DFT results

N2OTi2 in Cmc21 by DFT-PBE → volume 16.7 Å³ per atom